Relaxed structures from a DFT study of these cases:
- an O vacancy with added F near the interface of amorphous HfO2 on amorphous Al2O3
- an O vacancy near the interface of amorphous HfO2 on amorphous Al2O3

They can include metastable forms and reference structures, such as a clean host or a free molecule. Learned potentials proposed many of the starting structures, and made any amorphous part.

A periodic cell (Al52FHf40O158, charge +2, net moment 1 μB), relaxed in HSE06:
251
Lattice="11 0 0 0 11 0 0 0 23.3476" pbc="T T T"
O 0.736 4.489 0.135
Hf 0.007 6.508 0.205
Hf 1.172 9.459 0.255
Hf 4.683 2.288 0.438
O 2.409 0.122 0.534
O 9.665 3.043 0.507
O 3.76 5.426 0.491
O 7.1 7.242 0.638
Hf 8.142 1.825 0.798
Hf 4.511 10.004 0.954
O 1.737 7.535 1.088
Hf 8.047 8.927 1.078
O 10.037 8.191 1.152
O 4.385 7.809 1.254
O 8.563 10.975 1.503
O 7.452 4.965 1.568
O 0.992 1.894 1.689
Hf 5.355 5.795 1.81
O 6.297 9.806 1.804
O 4.36 1.101 1.982
O 5.04 3.748 1.987
O 10.162 5.599 1.996
Hf 0.024 3.714 2.105
O 0.958 9.735 2.313
O 7.021 1.756 2.631
O 3.476 9.854 2.71
Hf 2.367 0.68 2.751
Hf 2.813 7.931 2.787
O 1.607 4.38 2.998
Hf 10.634 8.326 3.146
O 8.433 9.015 3.165
Hf 8.431 5.258 3.288
O 3.85 6.288 3.259
Hf 7.386 10.892 3.361
O 9.504 3.468 3.514
O 6.598 6.439 3.496
Hf 5.287 2.667 3.708
O 1.184 7.156 3.668
O 3.497 1.826 4.14
O 9.422 6.942 4.176
O 1.277 0.842 4.441
O 7.058 3.989 4.371
O 8.954 0.558 4.495
Hf 2.514 5.162 4.489
O 4.466 4.302 4.651
Hf 7.464 7.924 4.73
O 6.367 9.746 4.759
O 3.296 8.248 4.945
O 10.762 9.154 4.964
Hf 8.387 2.503 5.069
O 6.458 1.595 5.191
O 2.673 9.357 5.289
Hf 10.774 0.116 5.49
O 1.913 3.538 5.559
Hf 5.825 5.513 5.619
O 7.787 6.041 5.759
O 5.723 7.542 5.824
O 4.227 0.312 6.125
Hf 2.64 1.649 6.104
O 1.403 6.108 6.062
Hf 10.517 7.186 6.098
Hf 4.745 9.351 6.133
O 10.273 2.075 6.179
O 10.107 5.116 6.159
O 8.579 8.589 6.225
F 3.853 5.914 6.597
O 1.405 0.058 6.845
O 8.116 3.188 6.925
Hf 0.678 4.132 7.036
O 4.391 2.87 7.059
Hf 5.668 1.294 7.247
O 0.894 8.254 7.348
O 9.905 10.64 7.41
O 6.281 5.035 7.53
Hf 8.463 5.114 7.52
O 7.73 0.826 7.568
Hf 7.974 9.838 7.596
O 5.915 10.081 7.662
O 1.643 2.436 7.835
Hf 2.437 7.045 7.82
O 9.609 6.935 7.877
O 3.727 8.684 7.853
Hf 9.432 1.819 8.105
O 10.09 3.82 8.426
O 1.596 5.274 8.399
Hf 0.634 10.01 8.422
O 3.917 0.78 8.695
Hf 4.943 4.055 8.728
O 6.043 2.372 8.993
O 0.005 0.835 9.382
O 4.155 5.929 9.379
O 8.393 9.227 9.382
Hf 4.295 9.915 9.483
Hf 2.256 1.679 9.64
O 8.398 5.485 9.556
O 3.222 3.525 9.718
O 2.079 7.29 9.849
O 2.146 10.354 9.767
Hf 9.447 7.338 9.894
O 10.974 8.741 9.944
O 8.904 2.194 10.019
O 5.818 8.465 10.045
Hf 2.204 5.235 10.333
O 5.862 10.931 10.452
O 0.817 3.786 10.567
Hf 9.609 4.062 10.556
O 5.635 3.986 10.841
Hf 5.621 1.875 10.928
Hf 4.652 7.108 10.943
O 10.543 6.048 11.025
Hf 7.282 9.609 11.103
O 3.618 8.878 11.202
Hf 10.203 0.87 11.335
O 3.731 1.49 11.26
Hf 1.502 8.903 11.39
O 8.415 7.879 11.525
O 1.307 1.45 11.59
O 8.251 0.291 11.78
O 3.215 6 11.996
O 10.202 2.721 12.14
O 8.279 4.413 12.077
Al 6.556 4.712 12.113
O 6.219 6.466 12.06
O 10.996 10.129 12.127
Al 0.907 3.176 12.244
Al 2.755 1.201 12.748
O 6.48 2.08 12.737
Al 10.766 6.263 12.79
O 1.118 7.456 12.834
Al 7.542 7.318 13.013
O 6.855 9.075 13.014
O 0.703 4.786 13.094
O 2.145 10.442 13.218
Al 8.125 1.317 13.366
O 2.266 2.898 13.375
O 4.272 0.623 13.638
O 9.098 6.313 13.579
Al 2.751 6.608 13.641
O 9.841 0.736 13.675
O 6.604 4.566 13.891
Al 0.349 10.667 13.897
Al 8.394 4.523 14.015
O 3.563 8.188 13.987
Al 5.633 1.524 14.223
O 8.639 2.787 14.319
Al 3.598 10.008 14.272
O 7.025 0.448 14.543
O 4.391 5.849 14.461
Al 1.536 4.09 14.69
Al 6.838 9.681 14.688
O 6.772 7.295 14.754
O 0.877 1.191 14.891
Al 10.234 2.107 14.923
Al 4.905 7.512 15.022
Al 5.385 4.589 15.144
O 1.97 5.837 15.079
O 10.824 9.625 15.219
O 10.834 3.812 15.324
O 5.179 9.479 15.304
O 5.222 2.773 15.416
O 8.233 9.16 15.638
O 8.434 5.184 15.815
O 3.099 10.828 15.776
Al 8.213 7.291 15.916
Al 2.201 1.347 16.042
O 2.406 3.193 15.994
O 9.983 7.061 16.218
O 9.657 1.196 16.329
Al 10.252 5.175 16.441
Al 9.327 10.4 16.368
Al 0.054 8.438 16.506
O 4.3 7.303 16.676
Al 2.297 6.251 16.818
O 5.85 4.873 16.884
Al 4.342 10.305 17.012
Al 5.522 2.376 17.183
O 1.621 7.907 17.15
Al 7.631 4.658 17.341
O 0.746 5.473 17.339
O 5.343 0.696 17.393
O 7.258 2.844 17.371
O 7.349 7.147 17.491
Al 8.521 1.645 17.567
O 10.356 9.677 17.639
O 8.025 10.968 17.619
O 2.503 1.545 17.746
Al 2.543 3.382 17.782
Al 5.605 7.603 17.807
O 3.196 5.163 17.921
O 9.608 4.381 17.955
O 5.501 9.314 18.019
O 2.948 10.066 18.192
O 4.415 3.151 18.419
Al 4.91 4.964 18.453
Al 2.105 8.655 18.676
Al 6.827 10.276 18.671
O 1.179 3.517 18.952
Al 0.17 5.004 19.007
O 9.121 2.052 19.143
O 7.621 5.119 19.08
Al 2.683 0.5 19.24
O 5.327 6.566 19.174
Al 10.69 10.369 19.235
Al 7.986 6.981 19.276
O 0.856 0.624 19.547
O 9.693 6.919 19.529
O 7.592 8.87 19.5
Al 8.822 3.837 19.593
O 0.685 8.99 19.689
O 1.097 6.246 19.928
O 3.056 7.902 19.919
O 6.694 0.429 20.102
Al 1.009 2.286 20.201
O 2.758 1.97 20.293
O 5.365 4.421 20.267
Al 3.983 3.194 20.371
Al 0 7.551 20.436
O 9.445 10.779 20.393
Al 8.256 1.276 20.53
O 10.28 4.211 20.545
O 3.788 10.636 20.523
Al 2.677 6.281 20.722
O 7.856 3.045 20.893
Al 5.725 6.082 20.963
O 7.255 6.987 21.021
O 2.984 4.513 21.094
Al 3.974 8.887 21.107
Al 7.224 8.73 21.205
Al 5.278 0.309 21.253
O 5.063 2.247 21.436
Al 6.38 3.491 21.639
O 5.642 9.374 21.579
O 4.318 6.954 21.68
O 0.482 2.384 21.915
Al 9.524 10.623 22.129
O 0.069 8.072 22.164
O 8.455 0.998 22.319
Al 10.367 3.83 22.329
O 6.364 5.099 22.414
O 1.926 6.31 22.378
O 8.373 9.304 22.442
O 9.418 5.51 22.713
O 3.084 8.949 22.736
Al 2.494 4.545 22.861
O 0.055 10.937 22.899
O 5.173 0.407 23.036
O 2.814 2.788 23.235
Al 1.354 1.535 23.288
O 6.606 2.737 23.314
Al 7.753 5.731 23.303
Al 3.326 7.118 23.258

A periodic cell (Al52FHf40O158, charge +1), relaxed in HSE06:
251
Lattice="11 0 0 0 11 0 0 0 23.3476" pbc="T T T"
O 0.702 4.515 0.141
Hf 0.004 6.538 0.212
Hf 1.101 9.476 0.326
Hf 4.627 2.241 0.428
O 2.297 0.143 0.51
O 9.591 3.071 0.525
O 3.849 5.391 0.509
O 6.969 7.197 0.539
Hf 8.091 1.781 0.803
O 9.904 8.149 1.048
Hf 7.955 8.858 1.03
Hf 4.419 10.006 1.02
O 1.416 7.615 1.446
O 4.316 7.756 1.403
O 8.474 10.896 1.376
O 0.848 1.925 1.647
O 7.433 4.965 1.594
O 6.226 9.756 1.756
Hf 5.394 5.761 1.916
O 4.31 1.026 1.974
O 4.992 3.642 2.002
Hf 10.968 3.77 2.114
O 10.193 5.754 2.099
O 0.609 9.899 2.274
O 6.924 1.601 2.58
O 3.175 9.806 2.602
Hf 2.041 0.582 2.72
O 1.612 4.303 2.983
Hf 2.852 7.844 3.046
Hf 10.63 8.119 2.998
O 8.444 8.934 3.08
O 3.881 6.151 3.322
Hf 7.365 10.727 3.336
Hf 8.34 5.342 3.371
O 6.672 6.67 3.366
O 9.494 3.549 3.528
Hf 5.156 2.379 3.587
O 1.204 7.035 3.949
O 3.283 1.619 4.065
O 7.002 3.901 4.148
O 8.992 0.633 4.167
O 9.423 6.975 4.323
O 0.978 0.713 4.414
Hf 2.638 4.921 4.494
O 6.096 9.583 4.506
O 4.473 4.012 4.669
Hf 8.375 2.434 4.916
Hf 7.508 7.942 4.857
O 3.254 8.755 4.936
O 10.948 8.977 4.867
O 6.411 1.552 5.165
Hf 10.402 10.809 5.477
O 1.84 3.375 5.571
O 7.596 5.967 5.633
O 8.571 9.555 5.65
O 3.775 7.651 5.729
Hf 2.337 1.378 5.913
Hf 6.059 4.571 5.929
Hf 0.04 7.127 5.92
O 1.763 5.899 6.125
O 10.007 1.897 6.169
O 10.333 5.176 6.18
Hf 4.838 9.413 6.217
O 4.127 0.398 6.268
O 7.821 3.491 6.57
O 6.569 8.298 6.654
O 1.262 10.868 6.707
F 4.252 5.659 6.859
O 4.945 3.243 7.104
Hf 0.83 4.145 7.154
Hf 5.727 1.393 7.381
Hf 8.634 5.279 7.439
O 1.144 8.133 7.355
Hf 7.84 9.742 7.516
O 9.922 10.493 7.534
O 7.779 0.832 7.578
O 9.512 7.24 7.576
O 1.643 2.32 7.814
Hf 2.83 7.032 7.761
O 6.571 5.243 7.872
O 5.845 10.349 7.855
O 3.776 8.834 8.014
Hf 9.563 1.633 8.156
O 10.08 3.737 8.298
Hf 0.742 9.931 8.398
O 1.559 5.481 8.48
O 4.047 1.029 8.848
Hf 5.163 4.262 8.906
O 6.202 2.453 9.119
O 0.022 0.765 9.408
O 4.186 6.067 9.406
O 8.403 9.225 9.364
O 8.665 5.581 9.459
Hf 4.337 10.09 9.547
O 3.278 3.665 9.641
Hf 2.301 1.809 9.697
O 2.205 10.476 9.745
Hf 9.513 7.44 9.792
O 0.091 8.714 9.929
O 9.003 2.216 10.02
O 2.342 7.425 10.045
O 5.806 8.563 10.104
Hf 2.224 5.33 10.371
O 0.9 3.752 10.525
Hf 9.666 4.093 10.517
O 5.895 -0.001 10.62
O 5.627 4.068 10.94
Hf 5.614 1.934 10.97
O 10.67 6.079 10.974
Hf 4.543 7.298 10.999
Hf 7.34 9.634 11.076
O 3.71 1.633 11.342
Hf 10.23 0.912 11.355
Hf 1.574 8.971 11.435
O 3.669 9.119 11.352
O 8.497 7.875 11.473
O 1.311 1.477 11.635
O 8.296 0.329 11.784
O 8.288 4.488 12.005
O 10.229 2.797 12.147
Al 6.57 4.845 12.136
O 3.264 5.988 12.063
O 6.206 6.577 12.063
O 0.001 10.148 12.131
Al 0.934 3.217 12.248
Al 10.806 6.311 12.739
Al 2.751 1.242 12.801
O 6.499 2.102 12.768
O 1.156 7.503 12.858
Al 7.594 7.364 12.974
O 6.981 9.111 13.013
O 0.751 4.836 13.078
O 2.139 10.475 13.256
Al 8.132 1.341 13.36
O 2.261 2.932 13.417
O 9.139 6.335 13.555
O 4.268 0.653 13.678
O 9.86 0.78 13.675
Al 2.76 6.616 13.672
O 6.644 4.629 13.892
Al 0.349 10.692 13.9
Al 8.433 4.564 13.989
O 3.576 8.2 13.998
Al 5.652 1.534 14.24
O 8.657 2.829 14.3
Al 3.608 10.025 14.281
O 4.402 5.867 14.496
O 7.052 0.464 14.556
Al 1.547 4.113 14.703
O 6.792 7.336 14.744
Al 6.867 9.692 14.684
O 0.88 1.215 14.906
Al 10.243 2.143 14.917
Al 4.926 7.534 15.026
Al 5.414 4.613 15.14
O 1.967 5.855 15.113
O 10.82 9.658 15.229
O 10.841 3.854 15.323
O 5.198 9.504 15.285
O 5.242 2.809 15.406
O 8.242 9.18 15.666
O 8.437 5.219 15.807
O 3.084 10.821 15.796
Al 8.218 7.311 15.91
O 2.396 3.206 16.019
Al 2.196 1.353 16.06
O 9.987 7.091 16.219
O 9.653 1.231 16.32
Al 10.244 5.203 16.449
Al 9.33 10.432 16.367
Al 0.053 8.469 16.514
O 4.317 7.346 16.681
Al 2.262 6.268 16.845
O 5.844 4.887 16.89
Al 4.341 10.32 17.021
Al 5.508 2.411 17.178
O 1.619 7.936 17.174
O 5.317 0.732 17.349
Al 7.63 4.684 17.339
O 7.25 2.867 17.383
O 0.707 5.527 17.391
O 7.358 7.142 17.488
O 8.024 0.001 17.615
Al 8.522 1.676 17.561
O 10.349 9.707 17.643
O 2.449 1.553 17.769
Al 2.511 3.394 17.805
Al 5.618 7.62 17.812
O 9.568 4.387 17.943
O 3.165 5.186 17.934
O 5.517 9.338 18.017
O 2.959 10.083 18.226
O 4.375 3.163 18.401
Al 4.877 4.978 18.446
Al 2.105 8.678 18.704
Al 6.854 10.275 18.669
O 1.131 3.558 18.965
O 9.139 2.05 19.14
Al 0.114 5.062 19.057
O 7.6 5.128 19.087
O 5.306 6.578 19.164
Al 10.66 10.382 19.249
Al 2.641 0.521 19.265
Al 8.013 6.973 19.258
O 9.736 6.865 19.495
O 7.64 8.868 19.463
O 0.82 0.636 19.568
Al 8.785 3.829 19.583
O 0.657 8.995 19.683
O 3.01 7.918 19.987
O 6.667 0.427 20.083
O 1.083 6.227 20.058
Al 0.945 2.312 20.197
O 5.304 4.424 20.248
O 2.701 2.013 20.295
Al 3.927 3.226 20.4
O 9.408 10.775 20.398
Al 8.236 1.268 20.511
Al 10.993 7.565 20.452
O 10.215 4.227 20.56
O 3.706 10.656 20.573
O 7.789 3.014 20.834
Al 2.666 6.308 20.828
Al 5.753 6.064 20.928
O 7.263 6.992 20.966
Al 3.934 8.916 21.149
Al 5.242 0.297 21.241
O 2.949 4.543 21.178
Al 7.205 8.727 21.155
O 5.011 2.237 21.427
O 5.623 9.38 21.478
Al 6.348 3.452 21.632
O 4.359 6.948 21.684
O 0.413 2.406 21.909
Al 9.456 10.617 22.147
O 0.091 8.073 22.165
O 8.417 1.017 22.296
O 6.412 5.061 22.339
Al 10.313 3.852 22.351
O 8.326 9.281 22.397
O 1.996 6.391 22.557
O 9.397 5.515 22.756
O 3.115 8.905 22.84
Al 2.495 4.557 22.948
O 0.005 10.921 22.865
O 5.076 0.357 23.018
Al 1.267 1.548 23.267
O 6.556 2.699 23.304
O 2.758 2.787 23.261
Al 7.721 5.7 23.318
Al 3.51 7.091 23.288

A periodic cell (Al52FHf40O158, charge +1), relaxed in HSE06:
251
Lattice="11 0 0 0 11 0 0 0 23.3476" pbc="T T T"
O 0.74 4.503 0.141
Hf 0.021 6.529 0.225
Hf 1.18 9.486 0.286
Hf 4.69 2.32 0.44
O 2.407 0.155 0.514
O 9.667 3.051 0.513
O 3.762 5.443 0.496
O 7.102 7.244 0.655
Hf 8.147 1.823 0.812
Hf 4.521 10.001 0.921
O 1.748 7.573 1.121
Hf 8.053 8.939 1.095
O 10.041 8.198 1.159
O 4.401 7.832 1.263
O 8.565 10.971 1.498
O 7.466 4.966 1.595
O 0.995 1.918 1.684
Hf 5.353 5.825 1.823
O 6.297 9.819 1.801
O 4.373 1.163 1.991
O 5.051 3.77 1.978
O 10.17 5.609 2.014
Hf 0.029 3.732 2.119
O 0.94 9.762 2.333
O 7.026 1.75 2.627
O 3.463 9.919 2.618
Hf 2.372 0.71 2.746
Hf 2.84 7.993 2.878
O 1.613 4.394 3.006
O 3.861 6.319 3.244
Hf 10.657 8.304 3.15
O 8.425 9.011 3.172
Hf 8.427 5.242 3.331
Hf 7.344 10.876 3.395
O 9.503 3.453 3.52
O 6.585 6.426 3.51
Hf 5.282 2.662 3.686
O 1.206 7.135 3.679
O 3.501 1.817 4.147
O 9.428 6.934 4.171
O 1.276 0.824 4.434
O 7.036 3.943 4.374
O 8.951 0.519 4.487
Hf 2.513 5.203 4.497
O 4.461 4.317 4.622
Hf 7.468 7.905 4.731
O 3.053 8.836 4.838
O 6.343 9.677 4.754
O 10.771 9.123 4.963
O 6.452 1.509 5.139
Hf 8.386 2.457 5.057
Hf 10.782 0.08 5.486
O 1.925 3.529 5.546
Hf 5.837 5.468 5.616
O 3.216 7.647 5.643
O 7.812 5.97 5.704
O 5.786 7.483 5.896
O 4.163 0.193 6.117
Hf 2.644 1.614 6.088
O 10.078 5.06 6.146
O 1.327 6.011 6.07
Hf 10.487 7.146 6.097
Hf 4.662 9.191 6.136
O 10.265 2.032 6.168
O 8.589 8.55 6.227
O 1.4 0.006 6.833
F 3.892 5.63 6.806
O 8.114 3.136 6.909
O 4.373 2.783 6.984
Hf 0.683 4.116 7.018
Hf 5.628 1.194 7.215
O 0.843 8.22 7.34
O 9.891 10.613 7.41
O 6.325 4.984 7.517
Hf 8.468 5.062 7.515
O 7.707 0.788 7.55
Hf 7.941 9.802 7.584
O 5.897 10.036 7.65
Hf 2.44 7.059 7.7
O 1.635 2.407 7.82
O 9.581 6.889 7.872
O 3.705 8.705 7.96
Hf 9.412 1.784 8.089
O 10.084 3.786 8.419
O 1.581 5.301 8.383
Hf 0.625 9.982 8.409
Hf 4.905 4.034 8.645
O 3.896 0.759 8.689
O 5.997 2.352 8.935
O 10.997 0.815 9.372
O 4.188 5.884 9.425
O 8.375 9.2 9.372
Hf 4.28 9.918 9.521
Hf 2.247 1.659 9.622
O 8.395 5.452 9.556
O 3.219 3.499 9.682
O 2.118 7.298 9.846
O 2.12 10.346 9.783
Hf 9.427 7.314 9.886
O 10.959 8.71 9.933
O 8.891 2.173 10.009
O 5.805 8.467 10.08
Hf 2.228 5.248 10.287
O 5.893 10.942 10.43
Hf 9.613 4.044 10.543
O 0.821 3.812 10.57
O 5.654 3.969 10.809
Hf 5.618 1.885 10.888
O 10.52 6.045 11.033
Hf 4.629 7.104 10.952
Hf 7.282 9.602 11.098
O 3.735 1.47 11.249
O 3.607 8.889 11.243
Hf 10.213 0.854 11.322
Hf 1.497 8.869 11.359
O 8.4 7.864 11.521
O 1.309 1.457 11.58
O 8.27 0.271 11.785
O 3.195 5.995 12.009
O 10.202 2.707 12.123
O 8.284 4.409 12.076
Al 6.558 4.701 12.089
O 6.204 6.453 12.062
O 0.004 10.12 12.122
Al 0.905 3.183 12.235
Al 2.756 1.201 12.738
O 6.488 2.072 12.711
Al 10.752 6.256 12.79
O 1.105 7.447 12.845
Al 7.525 7.31 13.009
O 6.85 9.07 13.016
O 0.667 4.772 13.119
O 2.14 10.466 13.242
Al 8.134 1.316 13.35
O 2.259 2.897 13.375
O 4.275 0.628 13.638
O 9.083 6.315 13.587
Al 2.731 6.617 13.642
O 9.847 0.735 13.681
O 6.596 4.557 13.878
Al 0.353 10.667 13.895
Al 8.387 4.522 14.003
O 3.547 8.193 14.008
Al 5.641 1.532 14.201
O 8.644 2.788 14.312
Al 3.593 10.019 14.275
O 7.029 0.453 14.534
O 4.384 5.851 14.472
Al 1.526 4.088 14.691
Al 6.836 9.687 14.682
O 6.762 7.29 14.758
O 0.871 1.195 14.911
Al 10.233 2.105 14.928
Al 4.896 7.514 15.026
Al 5.385 4.591 15.138
O 1.961 5.837 15.084
O 10.821 9.628 15.223
O 5.18 9.486 15.307
O 5.23 2.772 15.413
O 10.834 3.804 15.352
O 8.228 9.163 15.636
O 8.43 5.183 15.817
O 3.108 10.842 15.783
Al 8.208 7.291 15.91
Al 2.203 1.356 16.044
O 2.411 3.202 15.996
O 9.978 7.064 16.223
O 9.65 1.198 16.332
Al 10.251 5.176 16.447
Al 9.323 10.402 16.366
Al 0.049 8.442 16.51
O 4.295 7.311 16.683
Al 2.293 6.257 16.819
O 5.847 4.875 16.883
Al 4.343 10.313 17.017
Al 5.521 2.382 17.184
O 1.618 7.914 17.155
Al 7.628 4.663 17.343
O 5.344 0.702 17.414
O 7.258 2.848 17.377
O 0.742 5.487 17.35
O 7.347 7.156 17.492
Al 8.52 1.648 17.572
O 10.351 9.684 17.643
O 8.019 10.972 17.619
O 2.504 1.555 17.75
Al 2.544 3.392 17.785
Al 5.604 7.611 17.809
O 3.195 5.17 17.921
O 9.608 4.388 17.963
O 5.497 9.321 18.022
O 2.944 10.075 18.196
O 4.417 3.161 18.422
Al 4.908 4.975 18.456
Al 2.103 8.663 18.681
Al 6.818 10.29 18.673
O 1.179 3.527 18.956
Al 0.171 5.017 19.018
O 9.127 2.056 19.145
O 7.619 5.128 19.079
Al 2.686 0.51 19.244
O 5.323 6.576 19.175
Al 10.689 10.377 19.241
Al 7.983 6.993 19.278
O 9.691 6.932 19.534
O 7.587 8.885 19.502
O 0.857 0.633 19.55
Al 8.823 3.845 19.594
O 0.682 8.997 19.692
O 1.097 6.258 19.943
O 3.056 7.916 19.926
O 6.696 0.439 20.105
Al 1.008 2.296 20.204
O 2.759 1.984 20.296
O 5.361 4.438 20.274
Al 3.981 3.212 20.379
O 9.447 10.784 20.4
Al 8.26 1.282 20.536
Al 10.996 7.562 20.45
O 3.794 10.648 20.522
O 10.277 4.226 20.552
Al 2.678 6.302 20.743
O 7.854 3.051 20.885
Al 5.723 6.095 20.975
O 7.248 7.003 21.013
O 2.98 4.532 21.101
Al 3.974 8.898 21.116
Al 7.223 8.743 21.21
Al 5.279 0.33 21.256
O 5.068 2.264 21.429
Al 6.389 3.503 21.644
O 5.641 9.388 21.594
O 4.315 6.969 21.691
O 0.481 2.4 21.915
Al 9.52 10.627 22.14
O 0.068 8.081 22.173
O 8.455 1.006 22.32
Al 10.367 3.849 22.343
O 6.383 5.111 22.417
O 1.926 6.332 22.398
O 8.371 9.307 22.447
O 9.425 5.524 22.729
O 3.087 8.965 22.74
Al 2.496 4.566 22.873
O 0.049 10.943 22.905
O 5.177 0.434 23.034
O 2.818 2.81 23.23
Al 1.358 1.56 23.287
O 6.62 2.747 23.311
Al 7.764 5.729 23.339
Al 3.316 7.142 23.296
